DFT results

B2 rubidium iodide by PBE => ρ_calc 3.904 g cm⁻³, average nearest-neighbor distance 3.886 Å, a 4.487 Å, average Rb-site bond length (8 nearest neighbors) 3.886 Å [experiment: RbI (rock-salt, Fm-3m): density = 3.56 g/cm³]
CuInSSe (space group Cc) by PBEsol => ρ_calc 5.366 g cm⁻³, average nearest-neighbor distance 2.362 Å, a 7.952 Å, unit-cell parameter b 7.958 Å, unit-cell edge length c 6.918 Å, β angle of the conventional unit cell 125.1 degrees
Al3P5N8 (space group Pmm2) by rev-vdW-DF2 => ρ_calc 3.015 g cm⁻³, average nearest-neighbor distance 1.744 Å, a 3.417 Å, unit-cell parameter b 5.898 Å, unit-cell edge length c 9.506 Å, average P-site bond length (3 nearest neighbors) 1.760 Å
ordered Zr0.5Hf0.5O2 (space group P21212) by r2SCAN => ρ_calc 7.509 g cm⁻³, average nearest-neighbor distance 2.039 Å, a 4.933 Å, unit-cell parameter b 5.223 Å, unit-cell edge length c 5.728 Å, average Hf-site bond length (6 nearest neighbors) 2.088 Å